DFT results

| compound | space group | case | theory | remark | result |
|---|---|---|---|---|---|
| scandium sesquioxide | - | (0001)-oriented slab, ≈7 Å thick, O → Se substitution at the outermost O sites | PBEsol | - | density of states within about 0.2 eV of the Fermi energy 0.658 states/eV per atom |
| Al6ThLu(11-20) slab | P-6m2 | 6.3 Å thick layer | PBEsol | - | density of states within about 0.2 eV of the Fermi energy 0.799 states/eV per atom |
| TiZrN2(110) slab | P4/mmm | 8.9 Å thick layer | PBEsol | - | density of states within about 0.2 eV of the Fermi energy 0.497 states/eV per atom |
| IrLaSi3 | I4mm | - | r2SCAN+rVV10 | - | density of states within about 0.2 eV of the Fermi energy 0.300 states/eV per atom |
| PdPtGeSi(010) slab | P2_1/m | 7.2 Å thick layer | PBE | - | density of states within about 0.2 eV of the Fermi energy 0.365 states/eV per atom |
| TiHfSi4(001) slab | P2/c | 12.2 Å thick layer | PBE | - | density of states within about 0.2 eV of the Fermi energy 0.491 states/eV per atom |
| MnCo | Pm-3m | (110) surface, 4.0 Å film | optB86b-vdW | - | density of states within about 0.2 eV of the Fermi energy 1.601 states/eV per atom; DOS spin polarization near E_F 42.61 %; largest local spin magnetic moment μ_spin 2.913 Bohr magnetons |
| CuCo(100) slab | C2/m | 16.2 Å thick layer | r2SCAN | - | density of states within about 0.2 eV of the Fermi energy 0.598 states/eV per atom; DOS spin polarization near E_F -51.23 %; largest local spin magnetic moment μ_spin 1.893 Bohr magnetons |
| RuRe(11-20) slab | R-3m | 5.4 Å thick layer | PBEsol | - | density of states within about 0.2 eV of the Fermi energy 0.860 states/eV per atom |
| NbTa2C3(001) slab | Immm | 14.3 Å thick layer | PBE | - | density of states within about 0.2 eV of the Fermi energy 0.425 states/eV per atom |
| MoNbN2 | P-6m2 | - | PBE | - | density of states within about 0.2 eV of the Fermi energy 0.441 states/eV per atom; Fermi-surface average of v_F 3.995 10⁵ m/s |
| Bi4AuSn4Cu(100) slab | C2 | 6.6 Å thick layer | PBE+D3(BJ) | doubtful | density of states within about 0.2 eV of the Fermi energy 0.377 states/eV per atom |
| AlMn3(110) slab | Fm-3m | 4.0 Å thick layer | LDA | not the ground state; doubtful: the cells may be in different spin or electronic states, so their differences needn't come from the stated change | density of states within about 0.2 eV of the Fermi energy 1.176 states/eV per atom; DOS spin polarization near E_F -2.38 %; largest local spin magnetic moment μ_spin 2.279 Bohr magnetons |
| Ga3Pt2(0001) slab | P-3m1 | 10.4 Å thick layer | PBE | doubtful | density of states within about 0.2 eV of the Fermi energy 0.242 states/eV per atom |
| MoSTe | P3m1 | sheet, 4 layers | PBE+D3(BJ) | doubtful | density of states within about 0.2 eV of the Fermi energy 0.086 states/eV per atom |
| Ga2BaLi2 | I4/mmm | - | rSCAN | - | density of states within about 0.2 eV of the Fermi energy 0.344 states/eV per atom |